With r²SCAN+rVV10, we obtain for telluronevskite (Bi3Se2Te) a √⟨u²⟩ per Cartesian component for Bi at 0 K of 0.039 Å, a √⟨u²⟩ per Cartesian component for Te at 0 K of 0.041 Å and a √⟨u²⟩ per Cartesian component for Se at 0 K of 0.046 Å. Calculations on the gallium tin oxide Ga4SnO8 (space group C2/m) with r2SCAN yield a √⟨u²⟩ per Cartesian component for Ga at 0 K of 0.036 Å, a √⟨u²⟩ per Cartesian component for Sn at 0 K of 0.030 Å and a √⟨u²⟩ per Cartesian component for O at 0 K of 0.053 Å. With r2SCAN, we obtain for La2O2(CO3) (space group C2/c) a √⟨u²⟩ per Cartesian component for La at 0 K of 0.032 Å, a √⟨u²⟩ per Cartesian component for C at 0 K of 0.052 Å and a √⟨u²⟩ per Cartesian component for O at 0 K of 0.063 Å. With r2SCAN, we obtain for the cobalt manganese selenide Co4MnSe8 (space group F-43m) a √⟨u²⟩ per Cartesian component for Co at 0 K of 0.041 Å, a √⟨u²⟩ per Cartesian component for Mn at 0 K of 0.043 Å and a √⟨u²⟩ per Cartesian component for Se at 0 K of 0.040 Å. With r²SCAN+rVV10, we obtain for Rb2AgAsS4 (space group P-1) a √⟨u²⟩ per Cartesian component for Rb at 0 K of 0.058 Å, a √⟨u²⟩ per Cartesian component for Ag at 0 K of 0.056 Å, a √⟨u²⟩ per Cartesian component for As at 0 K of 0.044 Å and a √⟨u²⟩ per Cartesian component for S at 0 K of 0.061 Å. Calculations on herbertsmithite (Cl2Cu3H6O6Zn) with r2SCAN yield a √⟨u²⟩ per Cartesian component for Cu at 0 K of 0.045 Å, a √⟨u²⟩ per Cartesian component for Zn at 0 K of 0.046 Å, a √⟨u²⟩ per Cartesian component for O at 0 K of 0.059 Å, a √⟨u²⟩ per Cartesian component for H at 0 K of 0.132 Å and a √⟨u²⟩ per Cartesian component for Cl at 0 K of 0.060 Å. Calculations on F6H6O2Zr (space group C2/c) with r²SCAN+rVV10 yield a √⟨u²⟩ per Cartesian component for Zr at 0 K of 0.036 Å, a √⟨u²⟩ per Cartesian component for O at 0 K of 0.071 Å, a √⟨u²⟩ per Cartesian component for H at 0 K of 0.131 Å and a √⟨u²⟩ per Cartesian component for F at 0 K of 0.067 Å. With r2SCAN, we obtain for the copper hafnium selenide Cu4HfSe4 (space group I-42m) a √⟨u²⟩ per Cartesian component for Cu at 0 K of 0.052 Å, a √⟨u²⟩ per Cartesian component for Hf at 0 K of 0.030 Å and a √⟨u²⟩ per Cartesian component for Se at 0 K of 0.042 Å.